Relaxed structures from a DFT study of these cases:
- solid Os(C10H14)(acac)2 (C10H14 has SMILES CC1=CCC2C=CCC1C2); molecular crystal, hypothetical packing copied from the Ru analogue
- gaseous Os(C10H14)(acac)2 (C10H14 has SMILES CC1=CCC2C=CCC1C2); hypothetical packing copied from the Ru analogue

They can include metastable forms, forms that only their symmetry keeps from distorting, and reference structures, such as a clean host or a free molecule. Many lattices were held, and may come from another functional.

The crystal (OsC20H28O4), relaxed in rev-vdW-DF2 with the lattice free:
{"group": "P2_1/c", "cell": {"a": 7.719, "b": 14.889, "c": 17.569, "beta": 113.7}, "sites": [["C", "4e", 0.0214, 0.1197, 0.4509], ["C", "4e", 0.0217, 0.1495, 0.046], ["C", "4e", 0.0378, 0.1249, 0.8869], ["C", "4e", 0.0452, 0.7154, 0.0507], ["C", "4e", 0.0727, 0.1499, 0.2766], ["C", "4e", 0.0806, 0.5966, 0.2732], ["C", "4e", 0.1081, 0.2201, 0.0082], ["C", "4e", 0.1317, 0.6003, 0.6045], ["C", "4e", 0.1603, 0.6147, 0.5235], ["C", "4e", 0.1983, 0.1695, 0.9574], ["C", "4e", 0.2364, 0.1326, 0.7058], ["C", "4e", 0.242, 0.732, 0.0732], ["C", "4e", 0.2688, 0.1258, 0.2848], ["C", "4e", 0.2696, 0.6082, 0.2841], ["C", "4e", 0.2771, 0.589, 0.9125], ["C", "4e", 0.3098, 0.6883, 0.539], ["C", "4e", 0.3206, 0.6267, 0.8426], ["C", "4e", 0.4208, 0.5465, 0.3407], ["C", "4e", 0.4409, 0.1431, 0.7194], ["C", "4e", 0.4993, 0.6121, 0.8414], ["H", "4e", 0.0131, 0.6777, 0.4037], ["H", "4e", 0.0462, 0.0884, 0.5115], ["H", "4e", 0.0499, 0.5419, 0.3071], ["H", "4e", 0.0737, 0.0897, 0.8404], ["H", "4e", 0.0844, 0.5788, 0.0982], ["H", "4e", 0.1246, 0.0948, 0.0735], ["H", "4e", 0.1506, 0.1859, 0.6638], ["H", "4e", 0.1561, 0.1167, 0.4431], ["H", "4e", 0.1787, 0.0676, 0.6767], ["H", "4e", 0.1804, 0.5312, 0.8893], ["H", "4e", 0.2041, 0.6397, 0.9345], ["H", "4e", 0.206, 0.5511, 0.5048], ["H", "4e", 0.2168, 0.2399, 0.5573], ["H", "4e", 0.2193, 0.1398, 0.7645], ["H", "4e", 0.2196, 0.5474, 0.6454], ["H", "4e", 0.268, 0.0692, 0.2446], ["H", "4e", 0.2751, 0.2151, 0.9326], ["H", "4e", 0.3019, 0.1192, 0.9964], ["H", "4e", 0.3248, 0.7055, 0.4805], ["H", "4e", 0.3371, 0.6737, 0.0925], ["H", "4e", 0.3398, 0.1839, 0.2711], ["H", "4e", 0.3553, 0.1069, 0.3499], ["H", "4e", 0.3681, 0.5007, 0.3757], ["H", "4e", 0.3961, 0.0763, 0.6059], ["H", "4e", 0.4056, 0.5666, 0.965], ["H", "4e", 0.4497, 0.6667, 0.5842], ["H", "4e", 0.4624, 0.0872, 0.1157], ["H", "4e", 0.4796, 0.5064, 0.3039], ["O", "4e", 0.0673, 0.2197, 0.3191], ["O", "4e", 0.1845, 0.6706, 0.7875], ["O", "4e", 0.3287, 0.6687, 0.2482], ["O", "4e", 0.4565, 0.6825, 0.7116], ["Os", "4e", 0.176, 0.724, 0.6759]]}

A free molecule (20 C, 28 H, 4 O and 1 Os atoms), relaxed in rev-vdW-DF2:
53
pbc="F F F"
H 3.422 -2.101 -1.491
H 0.836 4.093 -1.728
H 1.884 -0.248 -4.023
H 1.116 -1.844 -3.99
H 2.881 -1.711 -3.724
H 2.935 -2.977 1.79
H 3.799 -1.432 1.852
H 4.227 -2.638 0.595
H -1.726 2.623 -3.427
H -1.143 4.231 -2.892
H -2.536 3.443 -2.083
H 3.71 2.63 -0.446
H 2.965 3.509 0.899
H 2.941 4.223 -0.743
H -0.311 -2.975 -0.789
H -1.433 -3.811 0.318
H 0.156 -3.277 0.909
H -3.884 -1.382 2.091
H -3.074 -0.539 3.432
H -0.874 -0.758 3.98
H 0.355 -1.453 2.899
H -4.124 -0.57 -0.016
H -3.221 0.822 -0.657
H -3.635 1.201 1.788
H -1.825 -2.644 2.533
H 0.415 1.079 2.591
H -1.443 2.143 1.378
H -1.982 -1.29 -1.364
O 0.557 -0.44 -1.781
O 1.374 -1.061 0.932
O -1.137 1.467 -1.131
O 1.46 1.435 0.168
C 2.528 -1.606 -1.114
C 0.597 3.136 -1.266
C 1.637 -1.072 -2.06
C 2.359 -1.571 0.276
C -0.643 2.568 -1.583
C 1.57 2.565 -0.426
C 1.912 -1.234 -3.533
C 3.402 -2.197 1.168
C -1.556 3.272 -2.554
C 2.869 3.287 -0.175
C -0.681 -3.003 0.247
C -2.984 -0.803 2.364
C -0.59 -0.89 2.918
C -3.162 -0.024 0.043
C -2.895 0.444 1.477
C -1.701 -1.616 2.151
C -0.403 0.444 2.23
C -1.483 1.058 1.536
C -2.002 -0.92 -0.33
C -1.311 -1.69 0.653
Os -0.148 0.104 0.108
